Relaxed structures from a DFT study of a free-standing (100) film of 6 cation layers cut from polar orthorhombic (Pca21) Hf0.5Zr0.5O2; polar axis c, Hf and Zr in alternate planes, 1×2 cell, bare, doped with 2 Nd for Hf and 1 O vacancy per 51 Å² cell

They can include metastable forms, forms that only their symmetry keeps from distorting, and reference structures, such as a clean host or a free molecule. Many lattices were held, and may come from another functional. Learned potentials proposed many of the starting structures, and made any amorphous part.

A film (10 Hf, 2 Nd, 47 O and 12 Zr atoms), relaxed in r2SCAN+rVV10:
71
Lattice="5.0387 0 0 0 10.1229 0 0 0 29.7" pbc="T T F"
O 2.7 1.574 7
O 2.706 6.651 7.019
O 0.189 4.334 7.236
O 0.178 9.378 7.24
Zr 1.418 2.819 7.88
Zr 1.417 7.883 7.901
Hf 3.898 0.431 8.169
Hf 3.907 5.497 8.175
O 2.669 4.037 8.743
O 2.656 9.107 8.772
O 5.012 1.963 9.067
O 5.018 7.026 9.1
O 2.47 1.601 9.622
O 2.477 6.665 9.646
O 4.808 4.653 9.994
O 4.812 9.709 9.995
Zr 3.586 3.085 10.529
Zr 3.585 8.152 10.552
Hf 1.064 0.812 10.905
Hf 1.051 5.885 10.915
O 2.272 4.332 11.399
O 2.296 9.405 11.441
O 0 2.352 11.845
O 5.027 7.424 11.887
O 2.543 1.928 12.24
O 2.529 6.998 12.276
O 0.199 5.043 12.703
O 0.211 10.1 12.71
Zr 1.439 3.463 13.183
Zr 1.455 8.539 13.234
Hf 3.955 1.218 13.604
Hf 3.978 6.316 13.613
O 2.74 4.748 14.059
O 2.736 9.795 14.134
O 5.015 2.763 14.535
O 5.036 7.847 14.601
O 2.464 2.323 14.86
O 2.488 7.391 14.942
O 4.801 0.391 15.419
O 4.816 5.475 15.402
Zr 3.558 3.903 15.812
Zr 3.589 8.918 15.937
Hf 1.067 1.632 16.266
Hf 1.049 6.741 16.33
O 2.341 0.115 16.84
O 2.288 5.188 16.783
O 5.003 3.167 17.162
O 0.062 8.311 17.278
O 2.506 2.791 17.413
O 2.607 7.769 17.627
O 0.18 5.903 18.138
O 0.281 0.828 18.19
Zr 1.462 4.356 18.532
Zr 1.484 9.287 18.593
Hf 3.869 2.083 18.73
Hf 3.941 7.063 19.234
O 2.658 0.618 19.52
O 2.65 5.578 19.667
O 0.06 3.369 19.772
O 2.511 3.098 19.915
O 4.992 8.803 20.015
O 2.486 8.264 20.227
O 4.81 6.268 20.981
Zr 1.269 2.004 21.183
Zr 3.567 9.838 21.299
O 4.29 1.641 21.426
Nd 3.714 4.299 21.406
O 1.682 0.143 22.001
Nd 1.014 7.843 21.975
O 1.6 3.475 22.36
O 4.048 8.567 22.7

A film (10 Hf, 2 Nd, 47 O and 12 Zr atoms), relaxed in r2SCAN+rVV10:
71
Lattice="5.0387 0 0 0 10.1229 0 0 0 29.6" pbc="T T F"
O 2.458 2.223 6.995
O 2.482 7.326 7.025
O 5.02 4.97 7.152
O 5.003 10.01 7.179
Zr 1.265 3.546 7.886
Zr 1.266 8.616 7.922
Hf 3.701 1.073 8.122
Hf 3.724 6.137 8.121
O 4.801 2.62 8.774
O 4.832 7.669 8.832
O 2.414 4.8 8.993
O 2.391 9.871 9.061
O 2.387 2.271 9.596
O 2.415 7.33 9.634
O 4.784 0.172 9.904
O 4.8 5.22 9.879
Zr 3.699 3.559 10.515
Zr 3.712 8.626 10.551
Hf 1.309 1.037 10.832
Hf 1.284 6.115 10.83
O 0.283 2.74 11.418
O 0.275 7.811 11.478
O 2.621 4.832 11.751
O 2.649 9.893 11.83
O 2.678 2.289 12.173
O 2.667 7.36 12.233
O 0.269 0.251 12.592
O 0.249 5.304 12.567
Zr 1.31 3.553 13.144
Zr 1.329 8.631 13.212
Hf 3.675 1.033 13.494
Hf 3.706 6.118 13.5
O 4.685 2.785 14.078
O 4.754 7.827 14.156
O 2.388 4.831 14.385
O 2.356 9.89 14.51
O 2.25 2.29 14.754
O 2.36 7.351 14.87
O 4.72 0.276 15.254
O 4.751 5.343 15.278
Zr 3.618 3.603 15.746
Zr 3.721 8.615 15.876
Hf 1.293 1.059 16.144
Hf 1.265 6.212 16.209
O 0.053 2.667 16.9
O 0.404 7.99 16.853
O 2.509 4.847 16.984
O 2.726 9.993 17.072
O 2.553 2.419 17.259
O 2.863 7.398 17.555
O 0.266 5.505 18.037
O 0.41 0.306 18.057
Hf 3.808 1.407 18.46
Zr 1.447 3.804 18.489
Zr 1.56 8.727 18.53
Hf 3.904 6.388 19.24
O 2.685 0.046 19.565
O 0.045 2.676 19.581
O 2.545 2.471 19.737
O 2.58 4.976 19.754
O 5.019 8.176 19.876
O 2.517 7.674 20.157
O 4.847 5.581 20.899
Zr 1.303 1.329 21.015
Nd 3.767 3.56 21.319
Zr 3.621 9.231 21.277
O 4.351 1.023 21.45
Nd 1.067 7.17 21.863
O 1.721 9.613 21.94
O 1.651 2.804 22.188
O 4.104 7.886 22.605

A film (10 Hf, 2 Nd, 47 O and 12 Zr atoms), relaxed in r2SCAN+rVV10:
71
Lattice="5.0387 0 0 0 10.1229 0 0 0 29.5" pbc="T T F"
O 2.472 2.3 7.005
O 2.471 7.359 7.009
O 5.017 5.018 7.183
O 5.018 10.08 7.176
Zr 1.275 3.603 7.911
Zr 1.273 8.665 7.909
Hf 3.713 1.131 8.126
Hf 3.712 6.193 8.131
O 4.81 2.68 8.789
O 4.809 7.743 8.788
O 2.391 4.869 9.06
O 2.393 9.93 9.053
O 2.402 2.332 9.598
O 2.401 7.392 9.604
O 4.78 0.239 9.902
O 4.779 5.303 9.912
Zr 3.715 3.607 10.534
Zr 3.717 8.669 10.532
Hf 1.32 1.086 10.824
Hf 1.322 6.147 10.833
O 0.315 2.816 11.412
O 0.317 7.877 11.41
O 2.669 4.876 11.838
O 2.667 9.938 11.826
O 2.686 2.334 12.163
O 2.689 7.394 12.172
O 0.297 0.319 12.572
O 0.298 5.385 12.59
Zr 1.329 3.593 13.167
Zr 1.328 8.655 13.161
Hf 3.687 1.072 13.476
Hf 3.682 6.127 13.49
O 4.678 2.86 14.025
O 4.68 7.912 14.025
O 2.338 4.867 14.528
O 2.345 9.931 14.507
O 2.316 2.32 14.75
O 2.303 7.382 14.757
O 4.721 0.347 15.218
O 4.708 5.417 15.257
Zr 3.695 3.582 15.791
Zr 3.701 8.652 15.77
Hf 1.346 1.068 16.12
Hf 1.345 6.126 16.136
O 0.374 2.885 16.64
O 0.353 7.925 16.672
O 2.704 9.934 17.14
O 2.703 4.871 17.173
O 2.758 2.311 17.338
O 2.774 7.38 17.316
O 0.308 0.361 17.888
O 0.339 5.441 17.976
Zr 1.366 3.559 18.409
Zr 1.383 8.689 18.375
Hf 3.664 1.077 18.801
Hf 3.635 6.134 18.756
O 4.784 2.847 19.365
O 4.974 7.735 19.532
O 2.236 4.909 19.788
O 2.462 7.51 19.764
O 2.239 9.989 19.761
O 2.377 2.371 19.872
O 4.495 0.536 20.697
Zr 1.091 6.389 20.771
O 4.272 5.673 20.877
Zr 1.211 1.302 21.187
Nd 3.722 3.561 21.36
Nd 3.343 8.775 21.546
O 0.817 3.084 22.033
O 1.55 7.384 22.302
O 2.212 0.32 22.495

A film (10 Hf, 2 Nd, 47 O and 12 Zr atoms), relaxed in r2SCAN+rVV10:
71
Lattice="5.0387 0 0 0 10.1229 0 0 0 29.7" pbc="T T F"
O 2.69 1.54 7.009
O 2.696 6.613 7.018
O 0.179 4.298 7.246
O 0.171 9.349 7.25
Zr 1.407 2.783 7.89
Zr 1.407 7.845 7.901
Hf 3.889 0.398 8.179
Hf 3.894 5.462 8.18
O 2.658 4.001 8.75
O 2.649 9.068 8.768
O 4.999 1.932 9.083
O 5.004 6.995 9.102
O 2.456 1.567 9.632
O 2.461 6.629 9.642
O 4.791 4.623 10.004
O 4.791 9.683 10.01
Zr 3.571 3.052 10.539
Zr 3.569 8.115 10.551
Hf 1.047 0.786 10.917
Hf 1.039 5.854 10.919
O 2.257 4.298 11.402
O 2.27 9.365 11.429
O 5.022 2.327 11.867
O 5.015 7.397 11.892
O 2.53 1.896 12.25
O 2.521 6.961 12.268
O 0.199 5.019 12.712
O 0.209 10.08 12.729
Zr 1.434 3.437 13.196
Zr 1.444 8.504 13.225
Hf 3.95 1.202 13.616
Hf 3.966 6.285 13.618
O 2.749 4.705 14.058
O 2.743 9.758 14.104
O 5.014 2.744 14.567
O 5.027 7.826 14.614
O 2.456 2.296 14.873
O 2.472 7.357 14.922
O 4.769 0.384 15.444
O 4.8 5.449 15.401
Zr 3.558 3.866 15.832
Zr 3.559 8.902 15.912
Hf 1.055 1.618 16.291
Hf 1.026 6.725 16.324
O 2.256 5.147 16.744
O 2.27 0.058 16.784
O 5.021 3.176 17.22
O 5.033 8.275 17.324
O 2.55 2.727 17.446
O 2.557 7.765 17.581
O 0.158 5.869 18.1
O 0.3 0.858 18.211
Zr 1.416 4.298 18.474
Zr 1.497 9.324 18.613
Hf 3.906 2.088 18.87
Hf 3.98 7.194 19.075
O 2.724 0.582 19.487
O 2.624 5.656 19.516
O 2.492 3.194 19.91
O 0.013 3.513 19.893
O 0.001 8.774 19.985
O 2.528 8.24 20.183
O 4.743 6.266 20.885
Zr 3.594 4.611 20.964
Zr 3.611 9.774 21.321
O 4.192 1.599 21.427
Nd 1.415 2.15 21.623
Nd 1.093 7.731 21.979
O 1.761 10.05 22.104
O 2.366 4.186 22.404
O 4.185 8.496 22.691

A film (10 Hf, 2 Nd, 47 O and 12 Zr atoms), relaxed in r2SCAN+rVV10:
71
Lattice="5.0387 0 0 0 10.1229 0 0 0 29.6" pbc="T T F"
O 2.503 2.371 7
O 2.498 7.422 7.003
O 0.007 0.027 7.163
O 0.005 5.084 7.175
Zr 1.302 3.672 7.904
Zr 1.301 8.735 7.897
Hf 3.743 1.2 8.118
Hf 3.741 6.26 8.125
O 4.842 2.745 8.792
O 4.84 7.81 8.78
O 2.425 9.995 9.033
O 2.421 4.934 9.051
O 2.428 2.399 9.598
O 2.434 7.457 9.604
O 4.812 0.302 9.892
O 4.81 5.366 9.906
Zr 3.737 3.679 10.531
Zr 3.746 8.74 10.526
Hf 1.34 1.16 10.821
Hf 1.348 6.218 10.83
O 0.322 2.873 11.428
O 0.343 7.944 11.403
O 2.686 4.942 11.828
O 2.68 10.007 11.8
O 2.703 2.405 12.17
O 2.714 7.458 12.187
O 0.304 0.381 12.573
O 0.311 5.443 12.582
Zr 1.34 3.664 13.171
Zr 1.355 8.737 13.153
Hf 3.713 1.159 13.481
Hf 3.717 6.189 13.496
O 4.737 7.957 14.021
O 4.7 2.925 14.07
O 2.352 4.955 14.508
O 2.375 10.014 14.472
O 2.294 2.405 14.746
O 2.361 7.47 14.786
O 4.732 0.421 15.255
O 4.743 5.469 15.285
Zr 3.667 3.629 15.83
Zr 3.726 8.741 15.755
Hf 1.375 6.228 16.104
Hf 1.372 1.167 16.151
O 0.357 8.045 16.66
O 0.185 2.832 16.845
O 2.732 5.005 17.127
O 2.708 9.93 17.082
O 2.652 2.418 17.291
O 2.728 7.471 17.482
O 0.606 0.449 18.029
O 0.499 5.734 17.984
Zr 1.317 8.708 18.433
Nd 1.351 3.749 18.68
Zr 3.776 6.191 18.709
Nd 3.672 1.072 18.79
O 4.788 7.878 19.442
O 3.56 4.26 19.491
O 2.373 9.672 19.943
O 2.575 6.961 20.428
O 2.558 2.223 20.649
O 4.888 0.061 20.753
O 0.531 4.785 20.853
Zr 3.821 8.59 21.285
Zr 3.907 3.636 21.482
Hf 1.473 0.792 21.56
Hf 1.471 6.123 21.83
O 0.171 2.3 22.156
O 0.049 7.413 22.328
O 2.557 9.582 22.538
O 2.863 4.897 22.6

A film (10 Hf, 2 Nd, 47 O and 12 Zr atoms), relaxed in r2SCAN+rVV10:
71
Lattice="5.0387 0 0 0 10.1229 0 0 0 29.6" pbc="T T F"
O 2.532 2.28 7.004
O 2.528 7.341 6.991
O 0.032 4.998 7.159
O 0.036 10.063 7.17
Zr 1.328 3.589 7.895
Zr 1.331 8.646 7.896
Hf 3.773 1.114 8.123
Hf 3.769 6.174 8.111
O 4.874 2.66 8.788
O 4.867 7.72 8.78
O 2.451 4.848 9.033
O 2.453 9.91 9.036
O 2.465 2.31 9.609
O 2.453 7.373 9.59
O 4.841 0.216 9.904
O 4.838 5.276 9.885
Zr 3.776 3.595 10.528
Zr 3.761 8.656 10.523
Hf 1.373 1.073 10.828
Hf 1.363 6.137 10.817
O 0.363 2.79 11.418
O 0.346 7.85 11.418
O 2.703 4.86 11.802
O 2.705 9.919 11.808
O 2.746 2.31 12.196
O 2.722 7.383 12.165
O 0.335 0.302 12.594
O 0.32 5.343 12.557
Zr 1.377 3.577 13.162
Zr 1.367 8.654 13.163
Hf 3.751 1.063 13.514
Hf 3.731 6.121 13.46
O 4.73 7.892 14.048
O 4.766 2.812 14.069
O 2.375 4.87 14.47
O 2.417 9.927 14.482
O 2.38 2.321 14.791
O 2.309 7.383 14.75
O 4.737 5.394 15.212
O 4.808 0.308 15.347
Zr 3.74 3.603 15.792
Zr 3.686 8.61 15.793
Hf 1.359 6.134 16.1
Hf 1.429 1.104 16.182
O 0.342 2.875 16.762
O 0.175 7.767 16.842
O 2.711 4.904 17.076
O 2.768 9.891 17.085
O 2.636 7.342 17.333
O 2.761 2.463 17.366
O 0.361 5.353 17.904
O 0.837 0.698 18.201
Zr 1.43 3.627 18.462
Zr 3.764 6.211 18.593
Nd 1.279 8.66 18.689
Nd 3.755 1.052 18.819
O 4.059 8.194 19.439
O 2.505 5.036 19.627
O 5.006 2.864 19.748
O 2.442 2.544 20.228
O 4.811 5.556 20.588
O 4.927 0.125 20.729
O 1.985 7.699 20.837
Zr 3.638 3.967 21.207
Hf 0.972 1.648 21.311
Zr 3.662 8.809 21.433
O 2.403 0.238 21.773
Hf 1.049 6.333 21.823
O 4.864 2.847 22.373
O 2.353 4.945 22.407
O 4.737 7.608 22.609

A film (10 Hf, 2 Nd, 47 O and 12 Zr atoms), relaxed in r2SCAN+rVV10:
71
Lattice="5.0387 0 0 0 10.1229 0 0 0 29.5" pbc="T T F"
O 2.541 2.313 7.024
O 2.547 7.379 7.033
O 0.054 5.041 7.201
O 0.049 10.097 7.202
Zr 1.347 3.621 7.927
Zr 1.346 8.684 7.932
Hf 3.781 1.149 8.148
Hf 3.789 6.212 8.152
O 4.878 2.701 8.803
O 4.883 7.764 8.818
O 2.468 4.886 9.069
O 2.461 9.947 9.078
O 2.468 2.349 9.619
O 2.475 7.411 9.631
O 4.845 0.263 9.932
O 4.855 5.321 9.932
Zr 3.782 3.63 10.548
Zr 3.785 8.692 10.559
Hf 1.384 1.113 10.852
Hf 1.394 6.17 10.855
O 0.382 2.842 11.429
O 0.383 7.898 11.44
O 2.735 4.896 11.84
O 2.725 9.958 11.854
O 2.748 2.355 12.188
O 2.759 7.41 12.207
O 0.35 0.34 12.606
O 0.37 5.416 12.62
Zr 1.397 3.628 13.184
Zr 1.387 8.676 13.187
Hf 3.742 1.094 13.5
Hf 3.774 6.167 13.53
O 4.742 2.883 14.031
O 4.745 7.956 14.069
O 2.437 4.902 14.516
O 2.373 9.969 14.538
O 2.347 2.35 14.775
O 2.38 7.42 14.791
O 4.725 0.412 15.285
O 4.816 5.444 15.337
Zr 3.747 3.574 15.804
Zr 3.72 8.707 15.819
Hf 1.385 1.116 16.146
Hf 1.471 6.168 16.17
O 0.365 2.877 16.72
O 0.372 8.01 16.701
O 2.829 4.848 17.107
O 2.674 9.947 17.199
O 2.785 2.258 17.383
O 2.765 7.508 17.37
O 0.343 0.414 17.968
O 0.845 5.818 18.168
Zr 1.334 8.657 18.437
Nd 1.36 3.618 18.639
Zr 3.692 1.049 18.774
Nd 3.8 6.142 18.837
O 4.315 3.01 19.425
O 4.715 8.159 19.498
O 2.284 10 19.824
O 2.293 7.366 20.378
O 4.657 0.389 20.694
O 2.265 2.452 20.657
O 0.085 5.08 20.721
Zr 3.667 8.805 21.245
Zr 3.904 3.517 21.415
Hf 1.281 0.994 21.548
Hf 1.217 6.325 21.665
O 2.636 4.992 22.108
O 4.893 7.627 22.324
O 0.076 2.406 22.454
O 2.381 9.782 22.476

A film (10 Hf, 2 Nd, 47 O and 12 Zr atoms), relaxed in r2SCAN+rVV10:
71
Lattice="5.0387 0 0 0 10.1229 0 0 0 29.7" pbc="T T F"
O 2.45 2.414 6.984
O 2.449 7.475 6.986
O 0.063 5.025 7.178
O 0.061 10.085 7.171
Hf 3.696 1.225 7.955
Hf 3.697 6.289 7.956
Zr 1.243 3.674 8.062
Zr 1.24 8.737 8.061
O 2.784 4.755 8.788
O 2.781 9.816 8.788
O 4.983 2.341 9.034
O 4.982 7.403 9.035
O 2.474 2.301 9.578
O 2.474 7.367 9.585
O 0.342 4.741 9.908
O 0.331 9.807 9.894
Zr 3.705 3.663 10.522
Zr 3.71 8.721 10.525
Hf 1.2 1.252 10.811
Hf 1.211 6.31 10.82
O 2.899 0.219 11.432
O 2.914 5.287 11.43
O 4.955 2.58 11.795
O 4.962 7.639 11.795
O 2.439 2.606 12.144
O 2.449 7.665 12.166
O 0.414 0.22 12.567
O 0.432 5.296 12.592
Hf 3.703 1.256 13.136
Hf 3.717 6.336 13.158
Zr 1.21 3.654 13.462
Zr 1.2 8.705 13.475
O 3.027 4.624 14.006
O 2.998 9.697 14.042
O 4.989 2.271 14.463
O 4.998 7.325 14.475
O 2.468 2.209 14.71
O 2.483 7.277 14.774
O 0.566 4.619 15.345
O 0.482 9.717 15.254
Zr 3.696 3.607 15.764
Zr 3.742 8.666 15.786
Hf 1.195 1.307 16.069
Hf 1.301 6.307 16.186
O 2.913 0.214 16.724
O 3.13 5.287 16.651
O 4.93 2.583 17.092
O 5.034 7.663 17.1
O 2.406 2.579 17.32
O 2.507 7.808 17.353
O 0.383 0.322 17.896
O 1.057 5.63 18.231
Zr 3.686 1.276 18.374
Zr 1.263 8.772 18.603
Nd 3.739 6.281 18.655
Nd 1.065 3.559 18.937
O 3.798 3.137 19.521
O 2.607 10.085 19.476
O 4.918 7.93 19.813
O 2.345 7.626 20.284
O 4.858 0.5 20.659
O 4.767 5.238 20.681
O 1.783 2.712 21.058
Zr 3.561 9.092 21.204
Hf 0.862 6.722 21.361
Zr 3.49 3.834 21.515
Hf 0.877 1.332 22.03
O 2.234 5.343 21.968
O 4.768 7.959 22.397
O 2.29 10.082 22.398
O 4.493 2.614 22.716

A film (10 Hf, 2 Nd, 47 O and 12 Zr atoms), relaxed in r2SCAN+rVV10:
71
Lattice="5.0387 0 0 0 10.1229 0 0 0 29.6" pbc="T T F"
O 0.025 0.187 7.003
O 2.452 2.524 7.051
O 4.853 5.149 7.127
O 2.329 7.421 7.29
Zr 1.157 3.861 7.857
Zr 1.181 8.979 7.931
Hf 3.722 1.315 8.02
Hf 3.664 6.31 8.27
O 4.938 2.713 8.809
O 4.897 7.793 8.798
O 2.787 9.82 8.815
O 2.365 4.877 9.115
O 0.237 0.145 9.715
O 2.647 2.152 9.726
O 4.83 5.231 9.83
O 2.683 7.307 10.149
Zr 3.95 8.884 10.487
Zr 3.773 3.591 10.59
Hf 1.286 6.03 10.852
Hf 1.387 1.218 11.033
O 0.432 3.032 11.49
O 0.227 7.712 11.466
O 2.819 4.896 11.805
O 2.648 9.859 11.765
O 2.71 2.335 12.384
O 0.186 0.507 12.532
O 0.754 5.601 12.808
Zr 1.416 3.662 13.419
Nd 1.256 8.717 13.407
Nd 3.728 6.191 13.608
Zr 3.734 1.111 13.785
O 4.163 8.413 13.996
O 4.751 2.966 14.197
O 2.311 0.007 14.835
O 2.279 4.857 14.865
O 2.416 2.415 15.054
O 2.245 7.425 15.168
O 4.778 0.427 15.451
O 4.743 5.437 15.496
Zr 3.626 8.744 16.042
Zr 3.715 3.702 16.088
Hf 1.377 1.157 16.398
Hf 1.343 6.129 16.441
O 0.349 2.918 16.925
O 0.238 7.935 16.872
O 2.683 9.987 17.399
O 2.719 4.913 17.451
O 2.674 2.365 17.769
O 2.594 7.417 17.813
O 0.273 0.344 18.079
O 0.279 5.38 18.153
Zr 1.244 8.727 18.711
Zr 1.291 3.639 18.759
Hf 3.688 1.075 19.037
Hf 3.674 6.147 19.059
O 4.78 2.729 19.646
O 4.765 7.808 19.635
O 2.364 4.88 20.009
O 2.358 9.933 19.965
O 2.417 2.313 20.526
O 2.428 7.361 20.579
O 4.8 0.131 20.717
O 4.796 5.197 20.764
Zr 3.723 3.642 21.495
Zr 3.725 8.704 21.487
Hf 1.284 1.037 21.59
Hf 1.292 6.089 21.631
O 0.034 2.448 22.369
O 0.037 7.524 22.373
O 2.467 4.822 22.597
O 2.471 9.917 22.563

A film (10 Hf, 2 Nd, 47 O and 12 Zr atoms), relaxed in r2SCAN+rVV10:
71
Lattice="5.0387 0 0 0 10.1229 0 0 0 29.5" pbc="T T F"
O 2.858 2.092 7.017
O 0.299 9.771 7.036
O 2.851 7.134 7.087
O 0.149 4.622 7.396
Zr 1.588 8.471 7.919
Hf 4.101 0.853 8.046
Zr 1.596 3.301 7.983
Hf 3.984 5.968 8.276
O 0.396 7.216 8.941
O 2.801 9.719 8.886
O 0.242 2.222 8.983
O 2.521 4.735 9.11
O 2.704 2.15 9.619
O 2.886 7.283 9.667
O 0.193 9.868 9.67
O 4.861 5.05 10.279
Hf 1.229 1.152 10.749
Hf 1.407 6.322 10.663
Zr 3.877 8.748 10.746
Zr 3.564 3.565 10.759
O 0.005 2.534 11.668
O 0.048 7.37 11.735
O 2.648 10.033 11.682
O 2.29 4.902 11.901
O 2.463 7.545 12.128
O 2.385 2.419 12.161
O 0.204 10.068 12.185
Zr 1.331 8.775 13.294
Nd 3.798 1.188 13.443
Zr 1.356 3.648 13.421
Nd 3.742 6.257 13.521
O 4.453 3.677 13.937
O 4.629 8.337 14.187
O 2.139 10.095 14.643
O 1.995 5.075 14.677
O 2.236 2.536 14.93
O 2.267 7.568 14.959
O 4.639 0.603 15.494
O 4.542 5.722 15.603
Zr 3.624 3.869 15.994
Zr 3.635 8.858 15.964
Hf 1.301 1.226 16.31
Hf 1.258 6.349 16.332
O 0.243 3.062 16.764
O 0.256 8.141 16.876
O 2.599 5.056 17.314
O 2.652 10.116 17.312
O 2.592 2.509 17.637
O 2.591 7.566 17.682
O 0.275 0.525 18.061
O 0.236 5.547 18.083
Zr 1.24 3.799 18.638
Zr 1.24 8.871 18.667
Hf 3.643 1.249 18.925
Hf 3.637 6.312 18.959
O 4.69 2.936 19.514
O 4.72 7.968 19.565
O 2.308 5.049 19.889
O 2.343 10.114 19.892
O 2.343 2.492 20.411
O 2.362 7.552 20.452
O 4.764 0.304 20.642
O 4.728 5.381 20.683
Zr 3.659 3.817 21.385
Zr 3.682 8.883 21.398
Hf 1.244 1.21 21.505
Hf 1.231 6.274 21.52
O 5.014 2.625 22.254
O 5.03 7.703 22.29
O 2.402 5.004 22.483
O 2.429 10.088 22.482

A film (10 Hf, 2 Nd, 47 O and 12 Zr atoms), relaxed in r2SCAN+rVV10:
71
Lattice="5.0387 0 0 0 10.1229 0 0 0 29.4" pbc="T T F"
O 2.416 2.099 6.989
O 0.054 4.955 7.048
O 2.57 7.335 7.065
O 4.924 9.8 7.227
Zr 1.249 3.489 7.847
Zr 1.257 8.513 7.987
Hf 3.661 0.978 8.122
Hf 3.812 6.072 8.091
O 4.833 2.462 8.745
O 2.578 4.665 8.77
O 4.971 7.484 9.123
O 2.317 9.819 9.099
O 2.4 2.211 9.597
O 2.459 7.252 9.643
O 4.949 5.008 9.701
O 4.738 0.027 9.908
Zr 3.671 3.572 10.451
Zr 3.538 8.649 10.656
Hf 1.196 1.049 10.797
Hf 1.06 6.275 10.799
O 0.205 2.71 11.388
O 2.539 4.929 11.57
O 4.801 7.576 11.854
O 2.508 9.951 11.882
O 2.605 2.388 12.177
O 2.274 7.36 12.192
O 0.103 5.15 12.339
O 0.072 0.335 12.491
Zr 1.266 3.641 13.081
Hf 3.606 6.143 13.162
Zr 3.64 1.212 13.513
Nd 1.144 8.801 13.537
O 4.742 2.851 14.067
O 2.33 4.995 14.238
O 3.255 7.687 14.633
O 2.434 0.073 14.774
O 2.334 2.557 14.903
O 4.692 5.458 14.935
O 4.873 0.387 15.14
Zr 3.782 3.836 15.727
Nd 1.495 6.265 16.032
Zr 3.772 9.03 16.099
Hf 1.344 1.285 16.229
O 0.601 8.315 16.389
O 0.248 2.987 16.75
O 2.631 0.058 17.312
O 2.879 4.936 17.253
O 2.84 7.621 17.613
O 2.542 2.432 17.698
O 0.141 0.336 17.84
O 0.344 5.515 17.908
Zr 1.343 8.832 18.514
Zr 1.279 3.805 18.557
Hf 3.743 6.202 18.849
Hf 3.675 1.217 18.914
O 4.879 7.877 19.391
O 4.837 2.812 19.489
O 2.427 4.947 19.823
O 2.357 10.029 19.82
O 2.513 7.441 20.347
O 2.509 2.367 20.484
O 4.879 5.268 20.535
O 4.826 0.233 20.561
Zr 3.799 3.73 21.344
Zr 3.783 8.783 21.295
Hf 1.368 6.18 21.408
Hf 1.329 1.096 21.472
O 0.099 2.536 22.234
O 0.106 7.605 22.155
O 2.55 4.954 22.411
O 2.521 9.94 22.409

A film (10 Hf, 2 Nd, 47 O and 12 Zr atoms), relaxed in r2SCAN+rVV10:
71
Lattice="5.0387 0 0 0 10.1229 0 0 0 29.7" pbc="T T F"
O 2.507 2.099 6.979
O 2.633 7.144 7.071
O 0.051 9.877 7.164
O 0.125 4.916 7.253
Zr 1.338 8.448 7.845
Zr 1.322 3.391 7.929
Hf 3.779 0.983 8.073
Hf 3.833 5.999 8.232
O 4.772 2.571 8.801
O 2.567 9.651 8.808
O 2.559 4.592 8.922
O 5 7.527 8.986
O 2.342 2.06 9.645
O 2.478 7.205 9.725
O 4.85 0.157 9.925
O 4.834 5.082 10.089
Zr 3.7 8.714 10.454
Zr 3.603 3.443 10.559
Hf 1.179 6.27 10.878
Hf 1.202 1.091 11.081
O 0.173 2.757 11.552
O 4.654 7.462 11.646
O 2.476 4.8 11.671
O 2.295 9.467 11.722
O 2.655 2.051 12.298
O 0.17 0.333 12.785
O 1.609 6.845 12.837
Nd 1.422 3.647 13.495
Zr 1.268 8.773 13.542
Nd 3.729 6.32 13.666
Zr 3.749 1.246 13.886
O 4.389 3.167 14.209
O 4.589 8.305 14.352
O 2.339 10.084 14.721
O 2.338 5.032 15.045
O 2.312 7.615 15.228
O 2.356 2.397 15.27
O 4.836 5.478 15.539
O 4.744 0.547 15.595
Zr 3.677 3.821 16.188
Zr 3.689 8.844 16.199
Hf 1.384 6.25 16.508
Hf 1.31 1.243 16.586
O 0.279 8.023 17.04
O 0.289 2.985 17.062
O 2.652 10.088 17.487
O 2.718 5.024 17.583
O 2.654 7.53 17.902
O 2.607 2.462 17.96
O 0.225 0.391 18.24
O 0.287 5.495 18.229
Zr 1.264 8.79 18.845
Zr 1.263 3.776 18.896
Hf 3.669 1.19 19.187
Hf 3.689 6.243 19.166
O 4.789 2.812 19.794
O 4.773 7.899 19.777
O 2.386 4.981 20.133
O 2.337 10.046 20.09
O 2.432 2.413 20.715
O 2.409 7.476 20.661
O 4.771 0.242 20.885
O 4.829 5.274 20.851
Zr 3.729 3.749 21.64
Zr 3.712 8.802 21.613
Hf 1.272 1.138 21.74
Hf 1.291 6.202 21.739
O 0.037 2.562 22.524
O 0.016 7.605 22.496
O 2.482 4.963 22.721
O 2.442 9.987 22.697

A film (10 Hf, 2 Nd, 47 O and 12 Zr atoms), relaxed in r2SCAN+rVV10:
71
Lattice="5.0387 0 0 0 10.1229 0 0 0 29.6" pbc="T T F"
O 4.945 5.567 7.004
O 4.806 0.215 7.153
O 2.28 2.619 7.174
O 2.397 7.839 7.361
Zr 1.092 4.18 7.844
Zr 1.062 9.183 8.107
Hf 3.586 1.505 8.173
Hf 3.711 6.6 8.219
O 4.832 2.961 8.703
O 2.635 5.026 8.815
O 2.484 0.021 9.193
O 4.982 7.918 9.196
O 0.082 5.366 9.593
O 4.998 0.342 9.746
O 2.613 2.423 9.914
O 2.589 7.499 10.109
Zr 3.848 3.971 10.461
Zr 3.786 9.11 10.716
Hf 1.328 1.266 10.956
Hf 1.112 6.48 10.966
O 0.117 2.778 11.438
O 2.388 4.939 11.598
O 4.653 7.651 11.921
O 2.319 9.846 11.951
O 4.885 5.102 12.099
O 4.808 0.24 12.347
O 2.316 2.276 12.611
O 1.828 6.946 12.98
Zr 1.106 3.859 13.148
Hf 3.662 6.175 13.288
Nd 0.95 8.902 13.633
Zr 3.574 1.181 13.72
O 4.872 2.663 14.15
O 2.604 4.761 14.345
O 0.009 5.141 14.692
O 3.856 7.583 14.768
O 2.515 9.969 14.94
O 4.972 0.3 15.254
O 2.604 2.333 15.335
Zr 3.952 3.747 15.806
Nd 1.581 6.205 15.988
Zr 3.947 8.961 16.315
Hf 1.443 1.12 16.456
O 0.776 8.228 16.597
O 0.28 2.768 16.907
O 2.884 4.797 17.239
O 2.727 10.038 17.522
O 2.958 7.461 17.677
O 0.33 5.36 17.754
O 0.179 0.118 18
O 2.498 2.246 18.074
Zr 1.25 3.718 18.638
Zr 1.453 8.631 18.658
Hf 3.819 6.026 18.874
Hf 3.74 1.039 19.129
O 4.985 7.644 19.49
O 4.969 2.582 19.656
O 2.563 4.73 19.851
O 2.433 9.826 20.015
O 0.024 5.015 20.446
O 2.601 7.246 20.384
O 4.921 0.007 20.764
O 2.723 2.092 20.824
Hf 1.482 5.965 21.434
Zr 3.872 8.549 21.427
Zr 3.98 3.519 21.461
Hf 1.451 0.848 21.682
O 0.186 7.312 22.231
O 0.264 2.361 22.402
O 2.719 4.814 22.448
O 2.607 9.631 22.596
